First-principles data

Calculations on orthorhombic beryllium silicon nitride (Pna21) (P = 10 GPa) with PBEsol yield a lowest q = 0 optical phonon frequency ν_opt (minus sign if imaginary) of 287.0 cm-1, an average ε_∞ of 4.573 and a n_∞ (orientational average) of 2.139.
Calculations on BeCdZnS3 (Cm) with HSE06 yield an average volume per atom of 20 Å³/atom.
Calculations on AuCuIn2Te4 (I-42m) with HSE06 yield a calculated minimum direct band gap of 0.442 eV and a harmonic mean of the directional hole effective masses of 0.111 m0.
With LDA, we obtain for Rb3AuI2 (Immm) (remark: without LO-TO splitting) a highest Γ-point phonon frequency of 100 cm-1.
Calculations on TaFePtPd (I-4m2) with PET-OMat-S (machine-learned potential) yield a modulus of rigidity (Hill average) of 82.10 GPa, a Young's modulus (Voigt–Reuss–Hill average) of 206.0 GPa, an elastic constant C11 of 222.1 GPa, an elastic constant C12 of 142.8 GPa, an elastic constant C13 of 96.52 GPa and an elastic constant C33 of 172.2 GPa.
Calculations on diindium trioxide (C2/m) (under uniaxial strain of +3% in the [100] direction, other dimensions fixed) with PBEsol yield an E_strained − E_unstrained of 6.522 meV per atom and an applied uniaxial stress (σ > 0 for tension) of 5.347 GPa.
Calculations on ZrTi2RuN4 (R3m) with SOGGA yield a calculated band gap of 0.0 eV.
Calculations on SnGeSeTe (R3m) (+3% biaxial strain in the (0001) plane, other dimensions held) with PBEsol yield an E_strained − E_unstrained of 16.34 meV per atom and a mean in-plane stress σ_∥ (positive = tensile) of 3.105 GPa.
Calculations on HfTi2SnC4 (P3m1) with HSE06 (remark: doubtful) yield a conduction-band effective mass of 0.89 m0.
Calculations on YLaPdCu (F-43m) with HSE06 yield an average DOS within approximately ±0.2 eV of the Fermi level of 0.623 states/eV per atom, a mean Fermi velocity ⟨v_F⟩ of 5.104 10⁵ m/s, a modulus of rigidity (Hill average) of 21.12 GPa, a Young's modulus (Voigt–Reuss–Hill average) of 57.52 GPa, an elastic constant C11 of 109.5 GPa and an elastic constant C12 of 49.15 GPa.
With LDA, we obtain for MoPd2 (Immm) an average volume per atom of 14 Å³/atom.
Calculations on InGaTe (P3m1) with HSE06 yield an average DOS within approximately ±0.2 eV of the Fermi level of 0.221 states/eV per atom, a mean Fermi velocity ⟨v_F⟩ of 7.116 10⁵ m/s, a modulus of rigidity (Hill average) of 17.16 GPa, a Young's modulus (Voigt–Reuss–Hill average) of 42.26 GPa, an elastic constant C11 of 50.67 GPa and an elastic constant C12 of 1.17 GPa.
Calculations on MgCdO2 (R3m) ((0001) biaxial strain, ε_∥ = +3.6%, ε_⊥ = 0) with rVV10 yield an E_strained − E_unstrained of 23.17 meV per atom and a mean in-plane stress σ_∥ (positive = tensile) of 6.769 GPa.
Calculations on Sr2Bi2O2S3 (C2/m) with PBEsol yield a static relative permittivity of 38.
Calculations on ErZnAsO (R-3m) with SevenNet-0 (machine-learned potential) yield a modulus of rigidity (Hill average) of 32.57 GPa, a Young's modulus (Voigt–Reuss–Hill average) of 86.25 GPa, an elastic constant C11 of 118.7 GPa, an elastic constant C12 of 53.38 GPa, an elastic constant C13 of 61.66 GPa and an elastic constant C33 of 151.0 GPa.
With MACE-MPA-0 (machine-learned potential), we obtain for NbMoN (P4/nmm) (-2% biaxial strain in the (001) plane) (remark: without LO-TO splitting) a highest Γ-point phonon frequency of 483 cm-1.
With PBE0, we obtain for InAl3P2As2 (Amm2) a calculated minimum direct band gap of 2.680 eV.
Calculations on Ta3V2CN4 (P3m1) with r²SCAN yield a theoretical density of 11.75 g/cm^3, a mean nearest-neighbour distance of 2.148 Å, a cell parameter a of 2.893 Å, a unit cell dimension c of 13.90 Å and a mean bond length between the V site and its 6 nearest neighbours of 2.121 Å.
With r²SCAN, we obtain for NaAlS2 (C2) a static relative permittivity of 4.
Calculations on CdPb3S4 (R3m) (P = 0.5 GPa) with PBEsol yield an average volume per atom of 31 Å³/atom.
With LDA, we obtain for MoGeO2 (R-3m) (remark: doubtful) an average DOS within approximately ±0.2 eV of the Fermi level of 0.337 states/eV per atom.
With r²SCAN, we obtain for BaCa3S4 (Cmmm) (+3% shear strain between [001] and [100]) a calculated minimum direct band gap of 2.609 eV.
Calculations on CsH2N (Cm) ((100)-plane biaxial strain: +2%) with DD-PBE0 yield a calculated band gap of 4.9 eV.
When InP (F-43m) is measured, the Young's modulus is 89 GPa. When InP (zincblende, F-43m) is measured, the shear modulus is 36.5 GPa (isotropic polycrystal average). With PET-OMAD-S (machine-learned potential), we obtain for B1 indium monophosphide a modulus of rigidity (Hill average) of 37.85 GPa, a Young's modulus (Voigt–Reuss–Hill average) of 98.11 GPa, an elastic constant C11 of 171.4 GPa, an elastic constant C12 of 34.64 GPa, an elastic constant C44 of 24.91 GPa and a highest phonon frequency at q = 0 for the cell used in the calculation of 265.4 cm-1.
Calculations on KGeAs (R3m) with SG4 (remark: without LO-TO splitting) yield a highest Γ-point phonon frequency of 264 cm-1.
With PBEsol, we obtain for HgIn4P4Se (R3m) (remark: doubtful: the gap is so narrow that the bands may be inverted) a harmonic mean of the directional hole effective masses of 0.074 m0.
Calculations on VCo (P21/m) with CHGNet 0.3.0 (machine-learned potential) (remark: without LO-TO splitting) yield a highest Γ-point phonon frequency of 229 cm-1.
Calculations on Au3TaSeTe3 (R3m) with r2SCAN0 yield a calculated minimum direct band gap of 2.907 eV.
Calculations on CsRb2LiF4 (Imm2) with r2SCAN+D3(BJ) yield a ΔE_f of -2.9 eV/atom.
Calculations on GaAlS3 (Cc) with ωB97X yield a calculated band gap of 8.1 eV.
With r2SCAN+D4, we obtain for Na2CdCl4 (Cmmm) (remark: without LO-TO splitting) a highest Γ-point phonon frequency of 224 cm-1.
Calculations on Co2GaGe (Fm-3m) ((001) biaxial strain, ε_∥ = +4.5%, ε_⊥ = 0) with MACE-MPA-0 (machine-learned potential) yield a lowest q = 0 optical phonon frequency ν_opt (minus sign if imaginary) of 93.58 cm-1.